First-principles data

According to diffusion Monte Carlo on cohesion (with LDA's fixed nodes), BaBeSiO4 (space group Cm) has a cohesive energy by diffusion Monte Carlo of 6.23 eV per atom.